DFT results

Crystal	Space group	Theory	Remark	Alloy formation enthalpy from the I-42m parent compounds SrCaTi2O6 and SrCaSn2O6 [meV per atom]
tetragonal Ca1 O6 Sn1 Sr1 Ti1	I-4	MACE-MPA-0 (machine-learned potential)	doubtful: the cell and its end members may not have kept one structure	-0.840